Simulation summary

We ran r2SCAN+rVV10 on Rb3PaSe4 (Cmmm) and found that its conduction-band density-of-states effective mass is 17 mₑ, its effective conduction band density of states (300 K) is 1.7e+21 cm⁻³, its E_CB2 − E_CB1 is 0.00 eV, its hole effective mass is 1.2 mₑ, its mdh* is 1.1 mₑ and its effective valence band density of states (300 K) is 2.9e+19 cm⁻³.